Simulation summary

Task: estimate the HSE result for CsRbK4Te2H2 [I4/mmm].
Answer: calculated direct gap E_g,dir 3.219 eV